[HSE06] corundum-type Ga2O3, As_{Ga}, charge state q = 0: nearest-neighbor As–O distance = 1.97 Å, radial force constant of the shortest As–O pair = 2.9 eV/Å², As–O distance to the 2nd nearest O atom = 2.01 Å, bond-stretching force constant between arsenic and its 2nd closest oxygen atom = 1.9 eV/Å², distance between As and its 3rd closest O neighbor = 2.04 Å, As–O bond-stretching force constant k (3rd closest O atom) = 1.6 eV/Å²
[r2SCAN] corundum (Al2O3), As_{O}, charge state +5, As relaxed off-center, resembling an interstitial–vacancy pair: arsenic–oxygen separation (2 closest O atoms neighbouring As or its initial position) = 1.71 Å, As–O stretching force constant for the 2 nearest O atoms among the neighbors of As and of its initial site = 27.3 eV/Å², arsenic–aluminum separation (2 closest Al atoms neighbouring As or its initial position) = 2.85 Å, As–Al stretching force constant for the 2 nearest Al atoms among the neighbors of As and of its initial site = 2.8 eV/Å², arsenic–aluminum separation for the 3rd to 4th closest Al atoms in the combined coordination environment of As and its starting site = 2.91 Å, radial force constant for the 3rd to 4th shortest As–Al contacts (counting Al atoms neighbouring As or its unrelaxed site) = 4.3 eV/Å²
[HSE06] ZnInGaO4 (space group R3m), As on In's site, ordered model, neutral: d(As–O) for the 6th nearest O atom = 2.56 Å, bond-stretching force constant k between As and its 6th closest O atom = -1.0 eV/Å²
[r2SCAN] rutile GeO2 (space group P42/mnm), As on Ge's site, charge +1: As–O interatomic distance (4 closest O neighbours) = 1.84 Å, spring constant along the As–O axis for each of the 4 nearest O atoms = 8.5 eV/Å², As–O distance (5th to 6th nearest O atoms) = 1.86 Å, As–O stretching force constant for the 5th to 6th nearest O atoms = 5.3 eV/Å²